[DFT (r2SCAN)] alpha-quartz GeO2 (space group No. 152), Al atom occupying a Ge lattice site, net spin 1 μB at charge 0 and 0 μB at charge -1 (remark: this method missed its lab check): ε(−1/0) − Ev = 0.84 eV, Ec − ε(−1/0) = 3.38 eV
[r²SCAN with HSE06 band edges] MgZnO2 (space group Pmc21), Si on O's site, an ordered alloy, on the 2a site with 2 Mg + 2 Zn neighbours at a mean 1.98 Å (remark: an unsure finite-size correction; a charge may not be stable; the host's gap may be too narrow): ε(+2/+3) − Ev = 2.66 eV, Ec − ε(+2/+3) = 1.20 eV
[DD-r²SCAN] ZB InP, Sn atom occupying an In lattice site neighboring H at an interstitial site, in its lowest form at each charge (remark: the pair may not be bound): ε(0/+2) − Ev = 0.74 eV, ∂(ε(+2/0) − E_VBM)/∂P = -24 meV/GPa, pressure derivative of the (+2/0) level depth below the conduction-band minimum = 111 meV/GPa
[HISS] cubic Sc2O3 (space group No. 206), Mg atom occupying a Sc lattice site, on the Sc site with 6 O neighbours at a mean 2.12 Å, net spin 2 μB at charge +1 and 1 μB at charge 0 (remark: the same atoms are lower as another defect; the host itself traps this carrier about as well; this method missed its lab check): ε(0/+1) − Ev = 1.02 eV, Ec − ε(0/+1) = 5.63 eV